Computed values

RPBE//r2SCAN+rVV10 run on (101) surface of α-cristobalite SiO₂ with a single-silanol density of 4.9 nm⁻², etch step (*CH2)Si(CH3)3 + HF(g) + NH3(g) → *CH3 + NH3(g) + SiF(CH3)3(g) (HF breaking the last Si-C back bond, with NH3 as the proton's relay), periodic slab with a lateral area of 1.63 nm² (remark: not checked against measurements) finished: E(slab with both reactants co-adsorbed) − E(slab) − ΣE(isolated molecules) = -1.03 eV, overall reaction energy (isolated reactants to isolated products) = -1.68 eV, E(separated products) − E(separated reactants) at the best site found = -1.72 eV, relative energy of the adsorbed product state (separated reactants = 0) = -1.82 eV, energy required to desorb both gaseous products = 0.14 eV
rev-vdW-DF2//r2SCAN+rVV10 run on β-Si₃N₄(0001) at surface densities of 6.0 F nm⁻² and 6.0 NH nm⁻², etch step (*N)SiF3 + HF(g) + H2O(g) → *NH + H2O(g) + SiF4(g) (HF breaking the last Si-N back bond, with H2O as the proton's relay; once the site has reacted with 2 HF), periodic slab with a lateral area of 1.50 nm² (remark: not checked against measurements) finished: E(slab with both reactants co-adsorbed) − E(slab) − ΣE(isolated molecules) = -0.99 eV, overall reaction energy (isolated reactants to isolated products) = -0.79 eV, relative energy of the adsorbed product state (separated reactants = 0) = -1.47 eV, energy required to desorb both gaseous products = 0.68 eV